PBEsol predicts that tetragonal FeTa5 (#123) (+2.4% biaxial strain in the (100) plane) has a net moment of 0.1 μB per atom.
r2SCAN+rVV10 predicts that orthorhombic SnFe5 (#65) (on the lattice of Fe5Ge) has a net moment of 2.1 μB per atom.
HSE06 predicts that tetragonal SnCdNa2S4 (#82) (+2.25% shear strain between [110] and [001]) has a theoretical smallest direct gap of 3.004 eV.
BLYP+D3(BJ) predicts that tetragonal MgCs2I2Cl2 (#139) (remark: doubtful) has a hole mass (harmonic mean over directions) of 1.055 m_e.